Simulation summary

PBEsol run on tetragonal CsO2, Rb_Cs, 1 in 8 finished: density of states within about 0.4 eV of the Fermi level = 1.426 states/eV per atom
r²SCAN run on ScFe6Ga6 (C2/m) finished: density of states within about 0.4 eV of the Fermi level = 0.466 states/eV per atom, spin polarisation near the Fermi level = 1.43 %, largest spin moment on one atom = 2.439 μB
MGGAC run on W3VS4Te4 (P3m1, No. 156), Se_Te (site 2 of 4), 1 in 16 finished: density of states within about 0.4 eV of the Fermi level = 0.135 states/eV per atom, spin polarisation near the Fermi level = -30.80 %, net spin moment of the cell = 3.816 μB, largest spin moment on one atom = 1.091 μB
LDA run on intermetallic MoAl5 (R-3c, No. 167) finished: density of states within about 0.4 eV of the Fermi level = 0.277 states/eV per atom
HSE06 run on intermetallic Lu5Rh3 (P63/mcm, No. 193) finished: density of states within about 0.4 eV of the Fermi level = 0.544 states/eV per atom
r2SCAN+SOC run on Hf3NbCN2 (I4mm) finished: density of states within about 0.4 eV of the Fermi level = 0.400 states/eV per atom
WC run on barium lanthanum titanium oxide (Ba2LaTi2O7) (I4/mmm, No. 139) finished: density of states within about 0.4 eV of the Fermi level = 0.295 states/eV per atom
HSE06 run on intermetallic LaZnAl (Imm2, No. 44), neutral Zn_La (site 1 of 2), 24-atom cell (remark: doubtful: the average over energy may be far from the value at the Fermi level itself, and can even change the other way) finished: density of states within about 0.4 eV of the Fermi level = 0.379 states/eV per atom